r²SCAN run on Zn₅Se₃STe [Cm], biaxially strained by -1% in the (001) plane finished: static dielectric constant = 9.6